{"formula": "CdZnGa4O8", "sg": "F-43m, #216", "xc": "PBEsol", "polycrystalline shear modulus in the Voigt-Reuss-Hill approximation [GPa]": 64.49, "modulus of elasticity (Hill average) [GPa]": 172.6, "elastic tensor component C11 [GPa]": 229.7, "elastic tensor component C12 [GPa]": 152.2, "elastic tensor component C44 [GPa]": 90.67}
{"formula": "LiSr3SbO6", "sg": "R-3c, #167", "xc": "PBE", "polycrystalline shear modulus in the Voigt-Reuss-Hill approximation [GPa]": 46.51, "modulus of elasticity (Hill average) [GPa]": 118.4, "elastic tensor component C11 [GPa]": 157.4, "elastic tensor component C12 [GPa]": 67.62, "elastic tensor component C13 [GPa]": 39.65}
{"formula": "KI", "sg": "Fm-3m", "experimental value": "shear modulus = 6.2 GPa (cubic), Young's modulus = 15.34 GPa (NaCl structure, polycrystal, 298 K, Voigt-Reuss-Hill average of single-crystal constants, from single-crystal elastic constants), C11 = 27 GPa (NaCl type, single crystal), C12 = 4.3 GPa (rocksalt), C44 = 3.7 GPa (cubic, single crystal, 298 K)", "xc": "SCAN", "polycrystalline shear modulus in the Voigt-Reuss-Hill approximation [GPa]": 6.91, "modulus of elasticity (Hill average) [GPa]": 17.70, "elastic tensor component C11 [GPa]": 33.05, "elastic tensor component C12 [GPa]": 3.55, "elastic tensor component C44 [GPa]": 3.93}
{"formula": "ScGa3Al2N6", "sg": "Cm, #8", "xc": "PET-OMat-S (machine-learned potential)", "polycrystalline shear modulus in the Voigt-Reuss-Hill approximation [GPa]": 89.29, "modulus of elasticity (Hill average) [GPa]": 227.3, "Poisson's ratio ν_H in the Hill approximation": 0.273, "longitudinal sound velocity v_l (polycrystalline) [km/s]": 7.896, "transverse sound velocity v_t of the polycrystalline aggregate [km/s]": 4.411, "Θ_D (elastic) [K]": 641.7}
{"formula": "Sr2HfPbO6", "sg": "Fm-3m, #225", "case": "pressurized to 5 GPa", "xc": "PET-OMAD-S (machine-learned potential)", "polycrystalline shear modulus in the Voigt-Reuss-Hill approximation [GPa]": 76.14, "modulus of elasticity (Hill average) [GPa]": 198.3, "elastic tensor component C11 [GPa]": 320.0, "elastic tensor component C12 [GPa]": 90.25, "elastic tensor component C44 [GPa]": 57.49}
{"formula": "Ga2PN", "sg": "P-4m2, #115", "xc": "PBE", "polycrystalline shear modulus in the Voigt-Reuss-Hill approximation [GPa]": 64.94, "modulus of elasticity (Hill average) [GPa]": 161.9, "elastic tensor component C11 [GPa]": 206.3, "elastic tensor component C12 [GPa]": 39.19, "elastic tensor component C13 [GPa]": 76.18, "elastic tensor component C33 [GPa]": 161.3}
{"formula": "Pb5STe4", "sg": "I4/mmm, #139", "xc": "PET-OMAD-S (machine-learned potential)", "polycrystalline shear modulus in the Voigt-Reuss-Hill approximation [GPa]": 19.94, "modulus of elasticity (Hill average) [GPa]": 51.53, "elastic tensor component C11 [GPa]": 68.07, "elastic tensor component C12 [GPa]": 48.88, "elastic tensor component C13 [GPa]": 5.19, "elastic tensor component C33 [GPa]": 117.0}
{"formula": "WN", "sg": "P6_3mc, #186", "experimental value": "WN (phase not stated): Young's modulus = 390 GPa (single crystal)", "xc": "PET-OMat-S (machine-learned potential)", "polycrystalline shear modulus in the Voigt-Reuss-Hill approximation [GPa]": 91.92, "modulus of elasticity (Hill average) [GPa]": 250.2, "elastic tensor component C11 [GPa]": 403.3, "elastic tensor component C12 [GPa]": 249.9, "elastic tensor component C13 [GPa]": 179.6, "elastic tensor component C33 [GPa]": 723.6}